crystal  case  method  remark  result
bare TiC(100)  HfCl4 adsorbed, 1.21 nm² cell  r²SCAN+rVV10  not checked against measurements  molecular adsorption energy (negative if bound) -2.83 eV
amorphous SiO$_2$ surface model (OH coverage = 4.1 nm⁻²)  band of the rock of CH3 bonded to N (mixed with the bend of OH bonded to Si; umbrella of CH3 bonded to Si; the higher in wavenumber of 2 such; 2 modes per cell) at the reacting site after the step O-H* + SiMe3(NMe2) → O-SiMe2(NMe2)* + CH4, 1.5 nm² cell  r²SCAN+rVV10  one small patch, and a learned potential made the glass; noisy force constants; the product may have lower forms  share of the named motion in the band 39 %
tetragonal (P42/nmc) Hf0.5Zr0.5O2 with Pb on 9.38% of the cation sites and compensating vacancies on 4.69% of the O sites  stress-free, one quasi-random Zr15Hf14Pb3O61 cell  DFT-LDA  the same calculation in r2SCAN+rVV10 missed its lab check; the tetragonal cell is distorted, and is tetragonal only on average  mean static permittivity (at fixed strain) 29.4; lowest principal static permittivity (at fixed strain) 25.5; middle principal static permittivity (at fixed strain) 29.5; highest principal static permittivity (at fixed strain) 33.1
(111) planar fault of intrinsic type in a random face-centered cubic Cu$_{0.917}$Zn$_{0.083}$ alloy  without segregation  PBEsol on r²SCAN geometries  the same calculation in r2SCAN missed its lab check  fault energy 24.3 mJ/m²